compound, symmetry, method, remark, formation energy referenced to the Cmcm phases of Rb2LiBi and Rb2LiSb [meV atom⁻¹]
Rb4Li2BiSb, Amm2, WC, doubtful: it includes the strain energy of another functional's geometry, 0.303